First-principles data

Crystal & Symmetry & Method & Result \\
\hline
KGaGeS4 & P21, monoclinic & r2SCAN+rVV10 & net spin moment 0.00 μ_B/atom \\
V7Zn & R-3m, rhombohedral & DFT (r2SCAN) & theoretical density 6.55 g/cm³; energy relative to competing phases 24 meV/atom; cohesive energy of the solid 4.27 eV/atom; N(E_F) 0.95 per eV per atom \\